First-principles data

r2SCAN+rVV10 shifted to the HSE06 gap predicts that C8H16N2S4 (P21/c) has a direct-transition absorption onset at α = 1 × 10⁴ cm⁻¹ of 4.35 eV, a calculated offset of the absorption onset above the band gap of 0.08 eV, a direct-transition absorption onset at α = 10 × 10⁴ cm⁻¹ of 4.51 eV, an α at 589 nm (direct transitions only) of 0.00 per μm and an ideal PCE at 0.5 μm absorber thickness (direct transitions only) of 0.0 %.
r2SCAN shifted to the HSE06 gap gives Rb₂PuAs₂O₆ (C2/m) a direct-transition absorption onset at α = 1 × 10⁴ cm⁻¹ of 2.99 eV, a calculated offset of the absorption onset above the band gap of 0.27 eV, a direct-transition absorption onset at α = 10 × 10⁴ cm⁻¹ of 3.91 eV, an α at 589 nm (direct transitions only) of 0.00 per μm and an ideal PCE at 0.5 μm absorber thickness (direct transitions only) of 4.3 %.
r2SCAN shifted to the HSE06 gap predicts that CsBeF₃ (Pnma) has a direct-transition absorption onset at α = 1 × 10⁴ cm⁻¹ of 9.25 eV, a calculated offset of the absorption onset above the band gap of 0.33 eV, a direct-transition absorption onset at α = 10 × 10⁴ cm⁻¹ of 10.15 eV, an α at 589 nm (direct transitions only) of 0.00 per μm and an ideal PCE at 0.5 μm absorber thickness (direct transitions only) of 0.0 %.
r2SCAN shifted to the HSE06 gap gives Bi(IO₃)₃ (P2₁/c) a direct-transition absorption onset at α = 1 × 10⁴ cm⁻¹ of 4.53 eV, a calculated offset of the absorption onset above the band gap of 0.27 eV, a direct-transition absorption onset at α = 10 × 10⁴ cm⁻¹ of 4.71 eV, an α at 589 nm (direct transitions only) of 0.00 per μm and an ideal PCE at 0.5 μm absorber thickness (direct transitions only) of 0.0 %.
r2SCAN+rVV10 shifted to the HSE06 gap predicts that Na₂CdSnCl₆ (R3) has a direct-transition absorption onset at α = 1 × 10⁴ cm⁻¹ of 4.05 eV, a calculated offset of the absorption onset above the band gap of 0.27 eV, a direct-transition absorption onset at α = 10 × 10⁴ cm⁻¹ of 4.09 eV, an α at 589 nm (direct transitions only) of 0.00 per μm and an ideal PCE at 0.5 μm absorber thickness (direct transitions only) of 0.0 %.
r2SCAN shifted to the HSE06 gap gives Na2Cu2(P2O7)F2 (C2/c) a direct-transition absorption onset at α = 1 × 10⁴ cm⁻¹ of 4.47 eV, a calculated offset of the absorption onset above the band gap of 0.00 eV, a direct-transition absorption onset at α = 10 × 10⁴ cm⁻¹ of 4.54 eV, an α at 589 nm (direct transitions only) of 0.00 per μm and an ideal PCE at 0.5 μm absorber thickness (direct transitions only) of 0.0 %.
r2SCAN+rVV10 shifted to the HSE06 gap predicts that Bi₂HgF₁₂ (P1̄) has a direct-transition absorption onset at α = 1 × 10⁴ cm⁻¹ of 3.99 eV, a calculated offset of the absorption onset above the band gap of 0.46 eV, a direct-transition absorption onset at α = 10 × 10⁴ cm⁻¹ of 4.52 eV, an α at 589 nm (direct transitions only) of 0.00 per μm and an ideal PCE at 0.5 μm absorber thickness (direct transitions only) of 0.2 %.
r2SCAN+rVV10 shifted to the HSE06 gap gives NpOCl₂ (Immm) a direct-transition absorption onset at α = 1 × 10⁴ cm⁻¹ of 3.66 eV, a calculated offset of the absorption onset above the band gap of 0.19 eV, a direct-transition absorption onset at α = 10 × 10⁴ cm⁻¹ of 3.82 eV, an α at 589 nm (direct transitions only) of 0.00 per μm and an ideal PCE at 0.5 μm absorber thickness (direct transitions only) of 0.6 %.
r2SCAN+U shifted to the HSE06 gap gives GdCrF₆ (R3̄) a direct-transition absorption onset at α = 1 × 10⁴ cm⁻¹ of 5.98 eV, a calculated offset of the absorption onset above the band gap of 0.12 eV, a direct-transition absorption onset at α = 10 × 10⁴ cm⁻¹ of 8.62 eV, an α at 589 nm (direct transitions only) of 0.00 per μm and an ideal PCE at 0.5 μm absorber thickness (direct transitions only) of 0.0 %.
r2SCAN shifted to the HSE06 gap predicts that CaMg₂CrN₄ (Pmn2₁) has a direct-transition absorption onset at α = 1 × 10⁴ cm⁻¹ of 3.04 eV, a calculated offset of the absorption onset above the band gap of 0.17 eV, a direct-transition absorption onset at α = 10 × 10⁴ cm⁻¹ of 3.07 eV, an α at 589 nm (direct transitions only) of 0.00 per μm and an ideal PCE at 0.5 μm absorber thickness (direct transitions only) of 3.9 %.
r2SCAN+rVV10 shifted to the HSE06 gap predicts that LiSH·H₂O (C2/m) has a direct-transition absorption onset at α = 1 × 10⁴ cm⁻¹ of 5.57 eV, a calculated offset of the absorption onset above the band gap of 0.08 eV, a direct-transition absorption onset at α = 10 × 10⁴ cm⁻¹ of 6.17 eV, an α at 589 nm (direct transitions only) of 0.00 per μm and an ideal PCE at 0.5 μm absorber thickness (direct transitions only) of 0.0 %.
r2SCAN+rVV10 shifted to the HSE06 gap gives RbNa₂CuS₂ (I4/mmm) a direct-transition absorption onset at α = 1 × 10⁴ cm⁻¹ of 3.86 eV, a calculated offset of the absorption onset above the band gap of 0.72 eV, a direct-transition absorption onset at α = 10 × 10⁴ cm⁻¹ of 4.49 eV, an α at 589 nm (direct transitions only) of 0.00 per μm and an ideal PCE at 0.5 μm absorber thickness (direct transitions only) of 0.3 %.
r2SCAN+rVV10 shifted to the HSE06 gap predicts that C₁₃H₁₉ClO₃ (P2₁) has a direct-transition absorption onset at α = 1 × 10⁴ cm⁻¹ of 4.94 eV, a calculated offset of the absorption onset above the band gap of 0.05 eV, a direct-transition absorption onset at α = 10 × 10⁴ cm⁻¹ of 6.52 eV, an α at 589 nm (direct transitions only) of 0.00 per μm and an ideal PCE at 0.5 μm absorber thickness (direct transitions only) of 0.0 %.
r2SCAN shifted to the HSE06 gap gives LiOsF₆ (R3̄) a direct-transition absorption onset at α = 1 × 10⁴ cm⁻¹ of 3.73 eV, a calculated offset of the absorption onset above the band gap of 0.13 eV, a direct-transition absorption onset at α = 10 × 10⁴ cm⁻¹ of 3.85 eV, an α at 589 nm (direct transitions only) of 0.00 per μm and an ideal PCE at 0.5 μm absorber thickness (direct transitions only) of 0.5 %.
r2SCAN+rVV10 shifted to the HSE06 gap gives CdSb₂H₄F₁₆ (P1̄) a direct-transition absorption onset at α = 1 × 10⁴ cm⁻¹ of 7.38 eV, a calculated offset of the absorption onset above the band gap of 0.39 eV, a direct-transition absorption onset at α = 10 × 10⁴ cm⁻¹ of 7.87 eV, an α at 589 nm (direct transitions only) of 0.00 per μm and an ideal PCE at 0.5 μm absorber thickness (direct transitions only) of 0.0 %.
r2SCAN+rVV10 shifted to the HSE06 gap gives C₂₂H₃₂CuF₂N₄O₆ (P1̄) a direct-transition absorption onset at α = 1 × 10⁴ cm⁻¹ of 5.55 eV, a calculated offset of the absorption onset above the band gap of 1.61 eV, a direct-transition absorption onset at α = 10 × 10⁴ cm⁻¹ of 6.47 eV, an α at 589 nm (direct transitions only) of 0.00 per μm and an ideal PCE at 0.5 μm absorber thickness (direct transitions only) of 0.0 %.
r2SCAN shifted to the HSE06 gap gives RbMgInF6 (Imma) a direct-transition absorption onset at α = 1 × 10⁴ cm⁻¹ of 7.30 eV, a calculated offset of the absorption onset above the band gap of 0.40 eV, a direct-transition absorption onset at α = 10 × 10⁴ cm⁻¹ of 8.15 eV, an α at 589 nm (direct transitions only) of 0.00 per μm and an ideal PCE at 0.5 μm absorber thickness (direct transitions only) of 0.0 %.
r2SCAN+rVV10 shifted to the HSE06 gap gives Cs₄AtCl₃ (Cmmm) a direct-transition absorption onset at α = 1 × 10⁴ cm⁻¹ of 4.95 eV, a calculated offset of the absorption onset above the band gap of 0.26 eV, a direct-transition absorption onset at α = 10 × 10⁴ cm⁻¹ of 5.58 eV, an α at 589 nm (direct transitions only) of 0.00 per μm and an ideal PCE at 0.5 μm absorber thickness (direct transitions only) of 0.0 %.
r2SCAN shifted to the HSE06 gap gives Cs₅TlF₆ (C2/m) a direct-transition absorption onset at α = 1 × 10⁴ cm⁻¹ of 6.30 eV, a calculated offset of the absorption onset above the band gap of 0.08 eV, a direct-transition absorption onset at α = 10 × 10⁴ cm⁻¹ of 6.32 eV, an α at 589 nm (direct transitions only) of 0.00 per μm and an ideal PCE at 0.5 μm absorber thickness (direct transitions only) of 0.0 %.
r2SCAN+rVV10 shifted to the HSE06 gap gives Rb₃AuTe₂ (R3̄c) a direct-transition absorption onset at α = 1 × 10⁴ cm⁻¹ of 3.43 eV, a calculated offset of the absorption onset above the band gap of 0.52 eV, a direct-transition absorption onset at α = 10 × 10⁴ cm⁻¹ of 3.68 eV, an α at 589 nm (direct transitions only) of 0.00 per μm and an ideal PCE at 0.5 μm absorber thickness (direct transitions only) of 1.9 %.
r2SCAN shifted to the HSE06 gap gives matlockite-type GdOCl a direct-transition absorption onset at α = 1 × 10⁴ cm⁻¹ of 6.31 eV, a calculated offset of the absorption onset above the band gap of 0.16 eV, a direct-transition absorption onset at α = 10 × 10⁴ cm⁻¹ of 6.51 eV, an α at 589 nm (direct transitions only) of 0.00 per μm and an ideal PCE at 0.5 μm absorber thickness (direct transitions only) of 0.0 %.
r2SCAN shifted to the HSE06 gap predicts that SrGa₂B₂O₇ (Cmcm) has a direct-transition absorption onset at α = 1 × 10⁴ cm⁻¹ of 6.16 eV, a calculated offset of the absorption onset above the band gap of 0.14 eV, a direct-transition absorption onset at α = 10 × 10⁴ cm⁻¹ of 6.95 eV, an α at 589 nm (direct transitions only) of 0.00 per μm and an ideal PCE at 0.5 μm absorber thickness (direct transitions only) of 0.0 %.
r2SCAN shifted to the HSE06 gap gives SrGaAlS₄ (P4/nbm) a direct-transition absorption onset at α = 1 × 10⁴ cm⁻¹ of 4.30 eV, a calculated offset of the absorption onset above the band gap of 0.55 eV, a direct-transition absorption onset at α = 10 × 10⁴ cm⁻¹ of 4.67 eV, an α at 589 nm (direct transitions only) of 0.00 per μm and an ideal PCE at 0.5 μm absorber thickness (direct transitions only) of 0.0 %.
r2SCAN shifted to the HSE06 gap predicts that GaN (P4₂/mnm) has a direct-transition absorption onset at α = 1 × 10⁴ cm⁻¹ of 3.22 eV, a calculated offset of the absorption onset above the band gap of 0.03 eV, a direct-transition absorption onset at α = 10 × 10⁴ cm⁻¹ of 4.18 eV, an α at 589 nm (direct transitions only) of 0.00 per μm and an ideal PCE at 0.5 μm absorber thickness (direct transitions only) of 2.6 %.